Computed values

Formula	Case	Method	Remark	Result
H-covered Si(001)-2×1 with rebonded SB steps	reaction H* + H* → H2(g) (recombinative desorption) at two neighbouring rebonded atoms at a step's foot (Si-H and Si-H), 4.73 nm² cell	r²SCAN+rVV10	-	zero-point correction to the activation barrier -0.10 eV; ΔZPE of reaction (to separated products) -0.16 eV
TiO2:Hf (rutile, 5 Hf_Ti in 8 f.u.)	one SQS supercell, lattice relaxed at 0 GPa, space group Imm2, axes as in ideal rutile with a ≤ b	r²SCAN+rVV10	not checked against measurements; undoped rutile TiO2 comes out much too soft; includes local shifts around the defects	average Ti polar off-centering along a 0.097 Å; average polar shift of Ti in the b direction 0.097 Å; mean polar off-centring of titanium along the c axis 0.000 Å
Si dangling bond back-bonded to three O atoms near the interface of SiO2 on Si0.75Ge0.25(001) strained to Si	3.6 Å into the amorphous SiO2 from interface 2, total charge 0, reaction: Si-F + H2O → Si-OH + HF	RPBE	one path at one site in one model; not checked against measurements	forward reaction barrier 1.24 eV
In-Ga-O in the amorphous phase (In:Ga at. ratio 1:5)	Ga atom (neighbours O at 1.90, 1.92, 1.97, 1.99 and 2.03 Å; nearest metal Ga at 2.85 Å; 4.62 Å from the defect) at interstitial H (charge 0; as unbonded H; nearest metals Ga at 2.2 Å, Ga at 2.9 Å, Ga at 3.0 Å, Ga at 3.1 Å and Ga at 3.1 Å)	LAK on r²SCAN geometries	a learned potential made the glass; the isotropic part lacks core polarization; this form is never the stable one in HSE06	Fermi contact term of the ⁶⁹Ga nucleus 9.6 MHz; ⁶⁹Ga principal HFCC (smallest in magnitude) 8.1 MHz; intermediate-magnitude principal value of the ⁶⁹Ga hyperfine tensor 8.2 MHz; principal ⁶⁹Ga HFCC (largest in magnitude) 12.4 MHz
monoclinic hafnium(IV) oxide	fluorine–fluorine complex (F_i–F_O), charge +1, spin 1/2, on the O site with 3 Hf at a mean 2.08 Å, about C1 symmetry, nucleus: Hf with 7 O at 2.04 to 2.24 Å, 4.24 Å from the atom with the most spin	HSE06	a lower, rearranged state exists; the isotropic part lacks core polarization	isotropic component of the ¹⁷⁷Hf hyperfine tensor 11.3 MHz; ¹⁷⁷Hf dipolar HFC A_dip (A∥ = A_iso + 2A_dip) 2.70 MHz
gas-phase reaction Ir(iPr-amd)(chd) + H2 → IrH(chd) + HiPr-amd	chd: 1,3-cyclohexadiene, iPr-amd: N,N'-diisopropylacetamidinato	CCSD(T)//PBE0-D3(BJ)	not checked against measurements	reaction enthalpy at 298 K 164.6 kJ mol⁻¹
the reaction C2H4* → 2 CH2* on Mo(110)	-	harmonic transition-state theory on optB88-vdW//rev-vdW-DF2	the same calculation in rev-vdW-DF2 missed its lab check on barriers	log10 of the forward rate coefficient in s⁻¹ at 200 °C 4.5; log10 of the forward rate coefficient in s⁻¹ at 300 °C 6.0; log10 of the forward rate coefficient in s⁻¹ at 400 °C 7.1; log10 of the reverse rate coefficient in s⁻¹ per surface site at 300 °C, for unit coverages of the reacting species 2.5; log10 of the reactive sticking coefficient at 300 °C 0.0
HI on p(2×2)-O/Ru(0001), 0.25 ML O in hcp hollows	associative (non-dissociative) adsorption at 0.99 nm⁻²	vdW-DF2	at best metastable, as a reacted form is lower in r2SCAN+rVV10	shortest bond from adsorbate I to surface Ru 2.96 Å
dissociative electron ionisation of isolated Au(OH) (products: Au⁺, OH, 2 e⁻)	-	CCSD(T)//ωB97X-D3(BJ)	not checked against measurements	thermochemical reaction threshold ΔE(0 K) 11.53 eV
the aqueous equilibrium [Al(H2O)6]³⁺ + H2NSO3⁻ ⇌ [Al(H2NSO3)(H2O)5]²⁺ + H2O	ligand, in any protonation state: sulfamate	DLPNO-CCSD(T)/CBS//B3LYP-D4 plus ωB97M-V/SMD solvation with no outer waters	the same calculation in ωB97M-V/SMD missed its lab check; the method's mean absolute error on like measurements is 9.5 log units	log K for binding at 25 °C 3.9
CH3CHCH adsorbed on Si/Ti-terminated C54-TiSi2(131) (axes a < b < c)	-	RPBE//rev-vdW-DF2	the same calculation in rev-vdW-DF2 missed its lab check	reaction energy of formation from gaseous CH4 and gaseous H2 2.91 eV
CH3C(CH2)NCCH2 on Si-terminated CoSi2(111)	-	RPBE//rev-vdW-DF2	the same calculation in rev-vdW-DF2 missed its lab check	adsorption energy E_ads (negative = bound) -1.19 eV; formation energy relative to CH4(g), NH3(g) and H2(g) 6.85 eV